| formula | space group | system | experimental value | theory | remark | result |
|---|---|---|---|---|---|---|
| CrTiC | No. 160 | $\mathrm{V_{Cr}}^{×}$, 36-atom cell | - | PBEsol | - | density of states within about 0.4 eV of the Fermi level 0.793 states/eV per atom |
| BaCaLa2Rh | P2/m | Cd substituting for Ca, 1 in 6 | - | HISS | - | density of states within about 0.4 eV of the Fermi level 0.715 states/eV per atom |
| ZrCa$_2$O$_4$ | No. 55 | (100) facet, 11.4 Å film | - | PBEsol | - | electron affinity 2.95 eV |
| BaPt$_2$GeBi | No. 11 | - | - | r2SCAN | - | formation energy -0.75 eV/atom |
| Ti$_2$WSi$_2$C$_5$ | No. 160 | - | - | PBEsol | doubtful: the average over energy may be far from the value at the Fermi level itself, and can even change the other way | density of states within about 0.4 eV of the Fermi level 0.278 states/eV per atom |
| Zn$_4$CdMgO$_6$ | No. 143 | $\mathrm{V_{Zn}}^{×}$ (site 2 of 2), 36-atom cell | - | r2SCAN | - | net spin moment of the cell 2 μB; largest spin moment on one atom 0.329 μB |
| Ca5Au4Ge | P4/mmm | (101) surface, 10.4 Å film | - | HSEsol | - | work function 3.34 eV |
| Pb₆SSeTe₄ | No. 1 | neutral missing tellurium atom (site 3 of 4), 36-atom cell | - | LDA | - | calculated gap between filled and empty levels 0.200 eV |
| hP6-tungsten diboride | - | (10-10) facet, 10.1 Å film | - | PBEsol | - | work function 4.49 eV |
| Pd$_2$NpGe$_2$ | No. 139 | (100) facet, 8.2 Å film | - | LDA | - | magnetic moment 0.85 μB/atom |
| AuNiPd$_2$ | No. 166 | (10-10) facet, 7.9 Å film | - | HISS | - | work function 4.83 eV |
| GaY$_6$Te$_5$ | No. 12 | $\mathrm{V_{Y}}^{×}$ (site 2 of 2), 36-atom cell, from the pure elements | - | PBEsol | - | formation energy 1.86 eV |
| TaTlF$_6$ | No. 225 | $\mathrm{Zr_{Ta}}$, 1 in 4 | - | DSH | doubtful: the result may owe much to the strain of another method's geometry | calculated widest gap near the Fermi level 4.493 eV; calculated gap between filled and empty levels 1.982 eV |
| iodine | No. 5 | $\mathrm{Cl_{I}}$ (site 3 of 4), 1 in 24 | undoped I2 (orthorhombic): band gap = 1.3 eV (approximate value) | HSE06+D3(BJ) | - | calculated widest gap near the Fermi level 1.397 eV; calculated gap between filled and empty levels 1.397 eV |
| Ti2Ge | I4/mcm | (101) surface, 11.7 Å film | - | HISS | doubtful: it includes the strain energy of another functional's geometry | surface energy 2.07 J/m2 |
| GaCoFeV | No. 216 | $\mathrm{Vac_{Ga}}^{×}$, 32-atom cell | - | r2SCAN | doubtful | density of states within about 0.4 eV of the Fermi level 0.685 states/eV per atom; spin polarisation near the Fermi level 4.50 %; net spin moment of the cell 12 μB; largest spin moment on one atom 2.266 μB |
| Al$_2$Ga$_3$As$_3$Sb$_2$ | No. 44 | $\mathrm{V_{As}}^{×}$ (next to 4 Al), 30-atom cell, from the pure elements | - | r2SCAN+D3(BJ) | doubtful: it includes the strain energy of another functional's geometry | formation energy 4.42 eV |
| Mg$_2$SrF$_6$ | No. 162 | (11-20) facet, 10.5 Å film | - | PBEsol | - | mean distance to the nearest neighbour 2.005 Å; distance between the film's outermost nuclei 9.596 Å; shortest distance between two atoms 1.893 Å |
| In3Ga5P2As6 | Cm | Se substituting for As (site 2 of 6), 1 in 18 | - | BEEF-vdW | doubtful | substitution energy -0.08 eV |
| GaB$_4$As$_5$ | No. 44 | (100) facet, 3.5 Å film | - | PBEsol+D3(BJ) | - | ionization potential 5.45 eV |
| Cd$_6$S$_4$SeTe | No. 156 | $\mathrm{V_{Cd}}^{×}$ (site 4 of 6), 36-atom cell | - | r2SCAN | - | mean outward shift of the defect site's first shell of neighbours -0.183 Å; largest shift of a host atom 0.256 Å |
| TaZr$_3$Y$_3$N$_8$ | No. 166 | $\mathrm{Y_{i}}^{×}$, 60-atom cell, from the pure elements | - | PBEsol | doubtful | formation energy -3.90 eV |
| Al$_6$VNb | No. 123 | $\mathrm{W_{V}}$, 1 in 4 | - | BEEF-vdW | - | density of states within about 0.4 eV of the Fermi level 0.238 states/eV per atom |
| B2 MnNi | No. 221 | $\mathrm{Sn_{Mn}}$, 1 in 16 | - | r2SCAN | - | density of states within about 0.4 eV of the Fermi level 0.516 states/eV per atom; spin polarisation near the Fermi level -41.30 %; largest spin moment on one atom 3.891 μB |
| Bi$_2$ScSbSe$_6$ | No. 8 | - | - | HISS | - | electron effective mass 0.26 m_e |
| K$_2$CsCl$_3$ | No. 71 | (010) facet, 6.6 Å film | - | vdW-DF-C09 | - | ionization potential 5.65 eV |
| W4Ir5Zn | P4/mmm | - | - | EV93 | - | density of states within about 0.4 eV of the Fermi level 0.460 states/eV per atom |
| Pb$_4$O$_2$SBr$_2$ | No. 12 | - | - | r2SCAN+rVV10 | - | volume 25.2 Å³/atom |
| NbTaCr$_2$C$_4$ | No. 166 | (11-20) facet, 6.1 Å film | - | HISS | - | magnetic moment 0.72 μB/atom |
| W$_2$FeLiO$_8$ | No. 15 | $\mathrm{Ti_{Fe}}$, 1 in 4 | - | r2SCAN+rVV10 | not the ground state | net spin moment of the cell 14 μB; largest spin moment on one atom 3.897 μB |
| Ga$_2$PdIrLa | No. 129 | (100) facet, 6.4 Å film | - | HSE06 | doubtful: it includes the strain energy of another functional's geometry | surface energy 1.16 J/m2 |
| layered hexagonal MoMgN$_2$ | - | $\mathrm{La_{Mo}}$, 1 in 8 | - | PBEsol+U | - | calculated gap between filled and empty levels 0.000 eV |